WO3 [P4/nmm], neutral W vacancy, 32-atom cell / WC (remark: doubtful: the moment doesn't fit the electron count, so bands are partly filled on this k-mesh) / total magnetization of the cell 5.793 μB / highest spin moment of any atom 2.036 μB